Computed values

- AgCuS2 (P21/c): r²SCAN volume 18 Å³/atom
- MnP-type VS, -1.6% axial strain in the [100] direction: PBEsol density of states within about 0.2 eV of the Fermi level 0.890 states/eV per atom, energy relative to the unstrained cell 1.269 meV/atom, uniaxial stress, positive in tension -1.955 GPa
- Pb2ZrSnO6 (Pmm2), -1% biaxial strain in the (001) plane: MS1 calculated band gap 3.0 eV
- InAl2C (P63/mmc): MACE-MPA-0 (machine-learned potential) lowest optical phonon at the zone centre (negative if imaginary) -36.24 cm⁻¹
- CoPd4Ni2Cu (P4mm), -1% equibiaxial strain in (001): PBEsol density of states within about 0.2 eV of the Fermi level 1.201 states/eV per atom, spin polarisation near the Fermi level -67.09 %, largest spin moment on one atom 1.966 μB, energy relative to the unstrained cell 1.735 meV/atom, mean in-plane stress, positive in tension -2.182 GPa
- TiTaIrNi5 (Pmm2), -1.5% equibiaxial strain in (010): HSE12 volume 12 Å³/atom
- TiW2Mo4Al (R-3m), ordered R-3m structure with 100% unlike-atom pairs: optB88-vdW density of states within about 0.4 eV of the Fermi level 0.809 states/eV per atom
- BaMnO2 (P3121): r²SCAN volume 17 Å³/atom
- Y3Hg4Al2 (C2/m): HISS calculated band gap 0.0 eV
- Ga2Al3N3P2 (R3m): PBEsol reflectance at 589 nm 21.39 %, refractive index at 589 nm 2.705, extinction coefficient at 589 nm 0.193, refractive index at 193 nm 2.134, extinction coefficient at 193 nm 2.231
- IrPd (I41/amd), on the lattice of IrNi: HSE06 density of states within about 0.2 eV of the Fermi level 0.647 states/eV per atom, mean Fermi velocity 6.137 10⁵ m/s, shear modulus (Hill average) 223.3 GPa, Young's modulus (Hill average) 595.8 GPa, elastic constant C11 806.6 GPa, elastic constant C12 564.6 GPa
- LaPd5Al4 (P4/mmm): HSE03 calculated band gap 0.0 eV
- Nd2Rh2Al (Immm), under an applied pressure of 5 GPa: PBEsol volume 19 Å³/atom
- Al8Pb (I4/mmm), constrained to the Al8Ge lattice: PBEsol+D3(BJ) density of states within about 0.2 eV of the Fermi level 0.398 states/eV per atom
- CoPd4In3 (P2/m): r²SCAN net moment 0.0 μB/atom
- Sc4Sb2Se9 (Cm): rev-vdW-DF2 (remark: doubtful) mean electron mass 0.88 m_e
- C2Cl4N3P (Cmcm): PET-OMat-S+D3(BJ) (machine-learned potential) volume 20 Å³/atom
- C3H5AuClN (P21/m), under an applied pressure of 0.5 GPa: MACE-MPA-0+D3(BJ) (machine-learned potential) volume 13 Å³/atom
- Cs4Ca2Cl4IBr3 (Amm2), +1% uniaxial strain along [010]: RS-DDH (remark: doubtful: differences from other cells or methods may come from unequal k-meshes, smearings or other settings) calculated smallest direct gap 6.864 eV
- Mg4Sn3S7 (Imm2): HSE06 lattice constant a 3.802 Å, lattice constant b 5.548 Å, lattice constant c 27.75 Å, density 3.845 g/cm³, mean distance to the nearest neighbour 2.628 Å, shortest distance from Mg to its first shell of neighbours 2.533 Å
- Pd8TeS (P-4), sheared by +1.5% between the [110] and [001] axes: vdW-DF calculated band gap 0.0 eV
- HfTi3C3Si (R3m), +0.5% uniaxial strain along [0001]: HSE06 calculated band gap 0.0 eV
- Hf2VS2Se4 (P-3m1), -1.6% axial strain in the [0001] direction: PBEsol+DMFT largest lasting moment of a d shell in the paramagnet 1.028 μB, largest instantaneous moment of a d shell 2.005 μB, mass enhancement of the quasiparticles 1.960
- Au3In2 (Fddd): PBEsol (remark: doubtful: it relaxed to a cell whose proportions differ from the given one's by over 8%) energy of formation -0.1 eV/atom
- Ta3Al4 (I4/mmm): r²SCAN calculated band gap 0.0 eV
- SF6 (Im-3m), at 6 GPa: rev-vdW-DF2 (remark: without LO-TO splitting) top optical phonon 847 cm-1
- BaFeSeO6 (C2), spins up-up-down-down: PBE0 calculated band gap 4.2 eV
- Mo2VS6 (C2/m): r2SCAN+rVV10 density of states within about 0.2 eV of the Fermi level 0.300 states/eV per atom, spin polarisation near the Fermi level 30.53 %, largest spin moment on one atom 0.797 μB
- LaMnGe (P4/nmm), +2% uniaxial strain along [001], other dimensions held: LDA energy relative to the unstrained cell 1.874 meV/atom, uniaxial stress, positive in tension 1.454 GPa
- Xe (P63/mmc), under an applied pressure of 8 GPa: B3PW91 calculated smallest direct gap 8.307 eV; vs measured: Xe (fcc, Fm-3m) at ambient pressure: band gap 9.3 eV
- sigma-phase Ta2Al, -2.4% equibiaxial strain in (001): PBEsol volume 16 Å³/atom
- α-Y2Si2O7 (P-1), +0.5% uniaxial strain along [001]: r²SCAN energy relative to the unstrained cell 0.148 meV/atom, uniaxial stress, positive in tension 0.789 GPa